DFT results

| Compound | Case | Theory | Remark | (+2/0) charge transition level above the a-Al$_2$O$_3$ VBM [eV] |
|---|---|---|---|---|
| interstitial O near the interface of amorphous Al2O3 on amorphous SiO2 | 0.9 Å into the amorphous Al2O3 from interface 2, bonded to 4 Al at charge +2, bonded to 4 Al at charge -2 | HISS | one site in one model; the glass itself may hold the carrier; the defect moves or rebonds away from this site; an unsure charge correction; the same calculation in HSE06 missed its lab check | 0.94 |